We ran r2SCAN on TaNb2O3 (space group P42/mmc) and found that its mass density is 9.20 g cm⁻³, its energy relative to the most stable decomposition products is 5 meV per atom and its cohesive energy is 7.09 eV per atom.
We ran r2SCAN on Pd2AuCdTl2 (space group Cmmm) (no spin) and found that its mass density is 11.71 g cm⁻³, its cohesive energy is 3.00 eV per atom and its DOS at the Fermi level is 0.54 per eV per atom.
When Ba2Sr (space group Cmmm) is calculated with r2SCAN, the mass density is 3.25 g cm⁻³ and the cohesive energy is 1.95 eV per atom.
We ran r2SCAN on La2EuAl2O7 (space group I4/mmm) and found that its mass density is 6.87 g cm⁻³, its energy relative to the most stable decomposition products is 24 meV per atom, its cohesive energy is 6.59 eV per atom and its DOS at the Fermi level is 0.34 per eV per atom.
When MgB (space group P63/mmc) is calculated with r2SCAN, the mass density is 2.31 g cm⁻³, the energy relative to the most stable decomposition products is 11 meV per atom, the cohesive energy is 4.08 eV per atom and the DOS at the Fermi level is 0.23 per eV per atom.
When Ti2O3S (space group Cm) is calculated with r2SCAN, the mass density is 3.40 g cm⁻³, the energy relative to the most stable decomposition products is 27 meV per atom, the cohesive energy is 6.32 eV per atom and the DOS at the Fermi level is 0.00 per eV per atom.
When hexagonal HfB2 is calculated with r2SCAN, the mass density is 11.21 g cm⁻³, the cohesive energy is 7.32 eV per atom and the DOS at the Fermi level is 0.09 per eV per atom. When it is measured, the density is 11.2 g/cm³ (ceramic, bulk density) and the cohesive energy is 7.24 eV per atom (hexagonal, atomization energy from thermochemical data at 298 K).
We ran r²SCAN+rVV10 on Sc2Cl3 (space group C2/m) and found that its mass density is 2.93 g cm⁻³, its energy relative to the most stable decomposition products is -8 meV per atom and its cohesive energy is 4.55 eV per atom.
We ran r²SCAN+rVV10 on YBiAl2Se6 (space group Pm) and found that its mass density is 4.86 g cm⁻³, its energy relative to the most stable decomposition products is 32 meV per atom and its cohesive energy is 4.18 eV per atom.
When BeIBr (space group P3m1) is calculated with rev-vdW-DF2, the mass density is 4.37 g cm⁻³.
We ran r²SCAN+rVV10 on AgIn3Se5 (space group C222) and found that its mass density is 5.56 g cm⁻³, its energy relative to the most stable decomposition products is 9 meV per atom and its cohesive energy is 3.33 eV per atom.
We ran r2SCAN on Nb6AlTe (space group F4132) and found that its mass density is 8.26 g cm⁻³, its energy relative to the most stable decomposition products is -3 meV per atom, its cohesive energy is 5.82 eV per atom and its DOS at the Fermi level is 0.97 per eV per atom.
We ran r²SCAN+rVV10 on HfSiTe4 (space group Cmc21) and found that its mass density is 6.84 g cm⁻³, its energy relative to the most stable decomposition products is 30 meV per atom and its cohesive energy is 4.09 eV per atom.
When Lu8Te (space group P-62m) is calculated with r²SCAN+rVV10, the mass density is 10.09 g cm⁻³, the energy relative to the most stable decomposition products is -7 meV per atom, the cohesive energy is 4.67 eV per atom and the DOS at the Fermi level is 0.83 per eV per atom.
We ran r2SCAN on pseudobrookite MgTi2O5 and found that its mass density is 3.66 g cm⁻³, its energy relative to the most stable decomposition products is -2 meV per atom and its cohesive energy is 6.44 eV per atom. Measurements on it find a density of 3.66 g/cm³ (theoretical full density).
When Nb2CCl2 MXene (space group P-3m1) is calculated with r²SCAN+rVV10, the mass density is 5.39 g cm⁻³, the cohesive energy is 5.92 eV per atom and the DOS at the Fermi level is 0.321 per eV per atom.
When BaNiO2 (space group Cmcm) is calculated with r2SCAN, the mass density is 5.46 g cm⁻³ and the cohesive energy is 5.11 eV per atom.
We ran r2SCAN on MoIrGe (space group Pnma) and found that its mass density is 13.26 g cm⁻³, its cohesive energy is 5.72 eV per atom and its DOS at the Fermi level is 0.156 per eV per atom.
We ran r2SCAN on elpasolite K2NaAlF6 and found that its mass density is 3.04 g cm⁻³, its energy relative to the most stable decomposition products is -47 meV per atom and its cohesive energy is 4.64 eV per atom. Measurements on K2NaAlF6 (Fm-3m) find a density of 2.99 g/cm³ (elpasolite, measured specific gravity).
We ran r²SCAN+D4 on La4O5Cl2 (space group R-3m) and found that its mass density is 5.42 g cm⁻³ and its energy relative to the most stable decomposition products is 73 meV per atom.
We ran r2SCAN on BaIn (space group Cmcm) and found that its mass density is 5.74 g cm⁻³, its energy relative to the most stable decomposition products is -26 meV per atom, its cohesive energy is 2.80 eV per atom and its DOS at the Fermi level is 0.27 per eV per atom.
When Sc(SO4)Cl (space group P4/nmm) is calculated with r²SCAN+rVV10, the mass density is 2.77 g cm⁻³, the energy relative to the most stable decomposition products is 2 meV per atom and the cohesive energy is 5.18 eV per atom.
When SrPbO2 (space group R-3m) is calculated with r2SCAN, the mass density is 7.77 g cm⁻³, the energy relative to the most stable decomposition products is 103 meV per atom and the cohesive energy is 4.58 eV per atom.
When SrTiGeO5 (space group P21/c) is calculated with r2SCAN, the mass density is 4.67 g cm⁻³, the energy relative to the most stable decomposition products is -18 meV per atom and the cohesive energy is 5.93 eV per atom.
When InTeI (space group P21/c) is calculated with rev-vdW-DF2, the mass density is 5.25 g cm⁻³ and the energy relative to the most stable decomposition products is -27 meV per atom. When it is measured, the density is 5.07 g/cm³ (monoclinic, experimental density, not X-ray).
When Na2PdBr6 (space group P-31m) is calculated with rev-vdW-DF2, the mass density is 4.19 g cm⁻³ and the energy relative to the most stable decomposition products is 123 meV per atom.
When HfZrN (space group P3m1) is calculated with PBE, the mass density is 9.77 g cm⁻³, the energy relative to the most stable decomposition products is 23 meV per atom, the cohesive energy is 7.16 eV per atom and the DOS at the Fermi level is 1.02 per eV per atom.
We ran r2SCAN on SnSbTe (space group P3m1) and found that its mass density is 6.19 g cm⁻³ and its cohesive energy is 2.85 eV per atom.
When Li2NiH4 (space group I4/mmm) is calculated with r2SCAN, the mass density is 2.46 g cm⁻³, the energy relative to the most stable decomposition products is -1 meV per atom, the cohesive energy is 2.79 eV per atom and the DOS at the Fermi level is 0.11 per eV per atom.
We ran r2SCAN on ScZrN2 (space group P4/mmm) and found that its mass density is 5.82 g cm⁻³, its energy relative to the most stable decomposition products is -10 meV per atom and its DOS at the Fermi level is 0.21 per eV per atom.
When AgBiO2 (space group P21/m) is calculated with r2SCAN, the mass density is 8.09 g cm⁻³, the energy relative to the most stable decomposition products is 13 meV per atom and the cohesive energy is 3.56 eV per atom.
When SrRu2P2 (space group I4/mmm) is calculated with r2SCAN, the mass density is 6.34 g cm⁻³, the energy relative to the most stable decomposition products is -221 meV per atom, the cohesive energy is 5.28 eV per atom and the DOS at the Fermi level is 0.31 per eV per atom.